[r2SCAN+rVV10] Ag₂ZnIn₂S₅ (space group C222₁): calculated band gap = 1.1 eV
[HSE] NaSbO₂ (space group C2/c): calculated band gap = 2.3 eV